First-principles data

1. Ne–Br pair (neutral atoms, isolated), lowest-lying state found, measured from the free-atom dissociation limit: scalar-relativistic CCSD(T) (remark: not checked against measurements) interaction energy (2.8 Å apart) 0.054 eV
2. Cr–Rh pair (neutral atoms, isolated), lowest-lying state found, measured from the free-atom dissociation limit: scalar-relativistic PBE0 (remark: not checked against measurements) interaction energy (0.25 Å apart) 10987.0 eV, interaction energy (0.3 Å apart) 7143.2 eV, interaction energy (0.35 Å apart) 4784.7 eV, interaction energy (0.4 Å apart) 3338.2 eV, interaction energy (0.45 Å apart) 2392.5 eV, interaction energy (0.5 Å apart) 1757.8 eV
3. an isolated pair of neutral Li and Ge atoms, lowest electronic state found, relative to the separate atoms: scalar-relativistic r²SCAN (remark: not checked against measurements) interaction energy (0.3 Å apart) 794.3 eV, interaction energy (0.35 Å apart) 552.0 eV, interaction energy (0.4 Å apart) 400.9 eV, interaction energy (0.45 Å apart) 299.7 eV, interaction energy (0.5 Å apart) 227.2 eV, interaction energy (0.6 Å apart) 132.4 eV
4. He–Ru pair (neutral atoms, isolated), lowest-lying state found, measured from the free-atom dissociation limit: scalar-relativistic MP2 (remark: not checked against measurements) interaction energy (0.8 Å apart) 40.34 eV, interaction energy (0.9 Å apart) 24.63 eV, interaction energy (1 Å apart) 15.06 eV, interaction energy (1.1 Å apart) 9.173 eV, interaction energy (1.2 Å apart) 5.555 eV, interaction energy (1.3 Å apart) 3.417 eV
5. Cr–Pd pair (neutral atoms, isolated), lowest-lying state found, measured from the free-atom dissociation limit: scalar-relativistic PBE0 (remark: not checked against measurements) interaction energy (0.6 Å apart) 999.7 eV, interaction energy (0.7 Å apart) 548.1 eV, interaction energy (0.8 Å apart) 313.8 eV, interaction energy (0.9 Å apart) 187.2 eV, interaction energy (1 Å apart) 114.8 eV, interaction energy (1.1 Å apart) 71.16 eV
6. Mn–Cs pair (neutral atoms, isolated), lowest-lying state found, measured from the free-atom dissociation limit: scalar-relativistic MP2 (remark: not checked against measurements; less sure, as one determinant describes the pair poorly; far from CCSD(T), as second order isn't enough) interaction energy (1.6 Å apart) 13.55 eV
7. an isolated pair of neutral Pd and La atoms, lowest electronic state found, relative to the separate atoms: scalar-relativistic ωB97M-V (remark: not checked against measurements) interaction energy (0.35 Å apart) 9405.6 eV, interaction energy (0.4 Å apart) 6540.1 eV, interaction energy (0.45 Å apart) 4712.9 eV, interaction energy (0.5 Å apart) 3469.9 eV, interaction energy (0.6 Å apart) 1933.1 eV, interaction energy (0.7 Å apart) 1119.3 eV
8. an isolated pair of neutral K and Ga atoms, lowest electronic state found, relative to the separate atoms: scalar-relativistic ωB97M-V (remark: not checked against measurements) interaction energy (1.8 Å apart) 5.412 eV, interaction energy (2 Å apart) 2.764 eV, interaction energy (2.2 Å apart) 1.302 eV, interaction energy (2.4 Å apart) 0.508 eV, interaction energy (2.6 Å apart) 0.116 eV, interaction energy (2.8 Å apart) -0.211 eV
9. N–Cu pair (neutral atoms, isolated), lowest-lying state found, measured from the free-atom dissociation limit: scalar-relativistic CCSD(T) (remark: not checked against measurements) interaction energy (1.5 Å apart) -0.572 eV
10. He–Y pair (neutral atoms, isolated), lowest-lying state found, measured from the free-atom dissociation limit: scalar-relativistic Hartree-Fock (remark: not checked against measurements) interaction energy (0.7 Å apart) 78.68 eV, interaction energy (0.8 Å apart) 51.68 eV, interaction energy (0.9 Å apart) 35.15 eV, interaction energy (1 Å apart) 24.31 eV, interaction energy (1.1 Å apart) 16.85 eV, interaction energy (1.2 Å apart) 11.62 eV
11. O–Kr pair (neutral atoms, isolated), lowest-lying state found, measured from the free-atom dissociation limit: scalar-relativistic CCSD(T) (remark: not checked against measurements) interaction energy (0.15 Å apart) 9610.8 eV, interaction energy (0.2 Å apart) 5567.8 eV, interaction energy (0.25 Å apart) 3596.2 eV, interaction energy (0.3 Å apart) 2384.7 eV, interaction energy (0.35 Å apart) 1625.6 eV, interaction energy (0.4 Å apart) 1142.2 eV
12. an isolated pair of neutral B and Rb atoms, lowest electronic state found, relative to the separate atoms: scalar-relativistic PBE0 (remark: not checked against measurements) interaction energy (0.4 Å apart) 810.1 eV, interaction energy (0.45 Å apart) 589.3 eV, interaction energy (0.5 Å apart) 439.0 eV, interaction energy (0.6 Å apart) 260.7 eV, interaction energy (0.7 Å apart) 165.3 eV, interaction energy (0.8 Å apart) 107.4 eV
13. N–Kr pair (neutral atoms, isolated), lowest-lying state found, measured from the free-atom dissociation limit: scalar-relativistic LDA (remark: not checked against measurements) interaction energy (0.125 Å apart) 11768.1 eV, interaction energy (0.15 Å apart) 8472.9 eV, interaction energy (0.2 Å apart) 4887.1 eV, interaction energy (0.25 Å apart) 3148.6 eV, interaction energy (0.3 Å apart) 2123.2 eV, interaction energy (0.35 Å apart) 1454.2 eV
14. Mg–Se pair (neutral atoms, isolated), lowest-lying state found, measured from the free-atom dissociation limit: scalar-relativistic PBE0 (remark: not checked against measurements) interaction energy (0.2 Å apart) 7816.9 eV, interaction energy (0.25 Å apart) 4913.2 eV, interaction energy (0.3 Å apart) 3216.6 eV, interaction energy (0.35 Å apart) 2179.9 eV, interaction energy (0.4 Å apart) 1529.1 eV, interaction energy (0.45 Å apart) 1109.9 eV
15. Y–Ba pair (neutral atoms, isolated), lowest-lying state found, measured from the free-atom dissociation limit: scalar-relativistic LDA (remark: not checked against measurements) interaction energy (2.4 Å apart) 0.179 eV, interaction energy (2.6 Å apart) -0.601 eV, interaction energy (2.8 Å apart) -0.945 eV
16. Nb–In pair (neutral atoms, isolated), lowest-lying state found, measured from the free-atom dissociation limit: scalar-relativistic LDA (remark: not checked against measurements) interaction energy (1.4 Å apart) 42.76 eV, interaction energy (1.5 Å apart) 28.21 eV, interaction energy (1.6 Å apart) 18.45 eV, interaction energy (1.8 Å apart) 7.128 eV, interaction energy (2 Å apart) 1.947 eV, interaction energy (2.2 Å apart) -0.811 eV
17. Mn–W pair (neutral atoms, isolated), lowest-lying state found, measured from the free-atom dissociation limit: scalar-relativistic LDA (remark: not checked against measurements; lacks spin-orbit coupling, which matters here) interaction energy (1 Å apart) 117.6 eV, interaction energy (1.1 Å apart) 65.96 eV, interaction energy (1.2 Å apart) 35.40 eV, interaction energy (1.3 Å apart) 17.22 eV, interaction energy (1.4 Å apart) 6.693 eV, interaction energy (1.5 Å apart) 0.833 eV
18. F–Tl pair (neutral atoms, isolated), lowest-lying state found, measured from the free-atom dissociation limit: scalar-relativistic ωB97M-V (remark: not checked against measurements) interaction energy (0.6 Å apart) 629.3 eV, interaction energy (0.7 Å apart) 366.5 eV, interaction energy (0.8 Å apart) 221.6 eV
19. Mg–Hg pair (neutral atoms, isolated), lowest-lying state found, measured from the free-atom dissociation limit: scalar-relativistic Hartree-Fock (remark: not checked against measurements) interaction energy (1.2 Å apart) 54.84 eV, interaction energy (1.3 Å apart) 36.87 eV, interaction energy (1.4 Å apart) 25.32 eV, interaction energy (1.5 Å apart) 17.74 eV, interaction energy (1.6 Å apart) 12.66 eV, interaction energy (1.8 Å apart) 6.801 eV
20. Se–Mo pair (neutral atoms, isolated), lowest-lying state found, measured from the free-atom dissociation limit: scalar-relativistic MP2 (remark: not checked against measurements) interaction energy (1.8 Å apart) 0.617 eV, interaction energy (2 Å apart) -2.167 eV, interaction energy (2.2 Å apart) -2.695 eV
21. Lu–Bi pair (neutral atoms, isolated), lowest-lying state found, measured from the free-atom dissociation limit: scalar-relativistic LDA (remark: not checked against measurements; lacks spin-orbit coupling, which matters here) interaction energy (1.2 Å apart) 141.7 eV, interaction energy (1.3 Å apart) 93.85 eV, interaction energy (1.4 Å apart) 61.98 eV, interaction energy (1.5 Å apart) 40.70 eV, interaction energy (1.6 Å apart) 26.45 eV, interaction energy (1.8 Å apart) 10.22 eV
22. Re–Au pair (neutral atoms, isolated), lowest-lying state found, measured from the free-atom dissociation limit: scalar-relativistic PBE0 (remark: not checked against measurements; lacks spin-orbit coupling, which matters here) interaction energy (1.1 Å apart) 197.4 eV, interaction energy (1.2 Å apart) 123.8 eV, interaction energy (1.3 Å apart) 78.46 eV, interaction energy (1.4 Å apart) 50.16 eV, interaction energy (1.5 Å apart) 32.24 eV, interaction energy (1.6 Å apart) 20.50 eV
23. an isolated pair of neutral Ca and Nb atoms, lowest electronic state found, relative to the separate atoms: scalar-relativistic CCSD(T) (remark: not checked against measurements) interaction energy (0.4 Å apart) 2763.6 eV, interaction energy (0.45 Å apart) 1973.4 eV, interaction energy (0.5 Å apart) 1456.3 eV, interaction energy (0.6 Å apart) 844.8 eV, interaction energy (0.7 Å apart) 515.4 eV, interaction energy (0.8 Å apart) 318.2 eV
24. an isolated pair of neutral B and Ar atoms, lowest electronic state found, relative to the separate atoms: scalar-relativistic CCSD(T) (remark: not checked against measurements) interaction energy (0.07 Å apart) 11575.0 eV, interaction energy (0.1 Å apart) 6864.8 eV, interaction energy (0.125 Å apart) 4838.9 eV, interaction energy (0.15 Å apart) 3595.0 eV, interaction energy (0.2 Å apart) 2192.1 eV, interaction energy (0.25 Å apart) 1430.5 eV
25. an isolated pair of neutral B and Re atoms, lowest electronic state found, relative to the separate atoms: scalar-relativistic LDA (remark: not checked against measurements) interaction energy (0.2 Å apart) 5992.7 eV, interaction energy (0.25 Å apart) 3646.6 eV, interaction energy (0.3 Å apart) 2379.0 eV, interaction energy (0.35 Å apart) 1612.2 eV, interaction energy (0.4 Å apart) 1119.3 eV, interaction energy (0.45 Å apart) 795.4 eV
26. He–In pair (neutral atoms, isolated), lowest-lying state found, measured from the free-atom dissociation limit: scalar-relativistic r²SCAN (remark: not checked against measurements) interaction energy (1.3 Å apart) 6.744 eV, interaction energy (1.4 Å apart) 4.626 eV, interaction energy (1.5 Å apart) 3.221 eV, interaction energy (1.6 Å apart) 2.273 eV, interaction energy (1.8 Å apart) 1.170 eV, interaction energy (2 Å apart) 0.618 eV
27. Y–Tc pair (neutral atoms, isolated), lowest-lying state found, measured from the free-atom dissociation limit: scalar-relativistic CCSD(T) (remark: not checked against measurements) interaction energy (1.6 Å apart) 5.963 eV
28. an isolated pair of neutral Mg atoms, lowest electronic state found, relative to the separate atoms: scalar-relativistic CCSD(T) (remark: not checked against measurements) interaction energy (0.35 Å apart) 972.6 eV, interaction energy (0.4 Å apart) 698.1 eV, interaction energy (0.45 Å apart) 521.1 eV, interaction energy (0.5 Å apart) 404.5 eV, interaction energy (0.6 Å apart) 268.0 eV, interaction energy (0.7 Å apart) 163.0 eV
29. Ti–Ni pair (neutral atoms, isolated), lowest-lying state found, measured from the free-atom dissociation limit: scalar-relativistic PBE0 (remark: not checked against measurements) interaction energy (1.8 Å apart) -1.029 eV
30. Sc–Cu pair (neutral atoms, isolated), lowest-lying state found, measured from the free-atom dissociation limit: scalar-relativistic CCSD(T) (remark: not checked against measurements; less sure, as one determinant describes the pair poorly) interaction energy (0.25 Å apart) 6844.9 eV, interaction energy (1 Å apart) 72.95 eV, interaction energy (1.1 Å apart) 45.75 eV, interaction energy (1.2 Å apart) 28.59 eV, interaction energy (1.3 Å apart) 17.92 eV, interaction energy (1.4 Å apart) 11.32 eV
31. Sc–Xe pair (neutral atoms, isolated), lowest-lying state found, measured from the free-atom dissociation limit: scalar-relativistic Hartree-Fock (remark: not checked against measurements) interaction energy (1.2 Å apart) 96.33 eV, interaction energy (1.3 Å apart) 69.72 eV, interaction energy (1.4 Å apart) 50.80 eV, interaction energy (1.5 Å apart) 37.40 eV, interaction energy (1.6 Å apart) 27.44 eV, interaction energy (1.8 Å apart) 14.87 eV
32. Nb–Tl pair (neutral atoms, isolated), lowest-lying state found, measured from the free-atom dissociation limit: scalar-relativistic ωB97M-V (remark: not checked against measurements; lacks spin-orbit coupling, which matters here) interaction energy (1.8 Å apart) 11.11 eV, interaction energy (2 Å apart) 4.437 eV, interaction energy (2.2 Å apart) 0.994 eV, interaction energy (2.4 Å apart) -0.557 eV, interaction energy (2.6 Å apart) -1.136 eV